TiTa₂NbB₄ (titanium tantalum niobium boride) in Pmm2 was studied in r²SCAN, where its B 2p orbital occupancy per atom equals 2.5 and its occupied B 2p band center relative to the Fermi level equals -4.12 eV.
Within r2SCAN+U, BaBi₄Cu₃O₁₂ (barium bismuth copper oxide) in Im3̄ is found to have a Cu 3d orbital occupancy per atom of 9.2, an occupied Cu 3d band center relative to the Fermi level of -4.25 eV, an O 2p orbital occupancy per atom of 5.0 and an occupied O 2p band center relative to the Fermi level of -3.50 eV.